DFT results

| compound | space group | system | theory | remark | result |
|---|---|---|---|---|---|
| Hf2IrNi3 | R-3m, No. 166 | - | PET-OMat-S (machine-learned potential) | - | G_VRH 82.03 GPa; polycrystalline Young's modulus (Hill) 216.6 GPa; c11 322.5 GPa; c12 149.8 GPa; c13 143.5 GPa; c33 289.6 GPa |
| CaCo2GaSi | I4mm, No. 107 | lattice parameters set to CaCo2SiSb values | HSE06 hybrid DFT | without LO-TO splitting | highest Γ-point phonon frequency 424 cm-1 |
| TiZrW2N4 | Amm2 | - | DFT (PBEsol) | - | D(E) averaged from about 0.2 eV below to about 0.2 eV above E_F 0.179 states/eV per atom; G_VRH 226.1 GPa; polycrystalline Young's modulus (Hill) 551.8 GPa; Poisson's ratio ν_H in the Hill approximation 0.220; polycrystalline longitudinal elastic wave velocity v_l 7.459 km s⁻¹; isotropic aggregate V_S 4.467 km s⁻¹ |
| Co3Si | Pm-3m, No. 221 | - | MACE-MPA-0 (machine-learned potential) | without LO-TO splitting | highest Γ-point phonon frequency 287 cm-1 |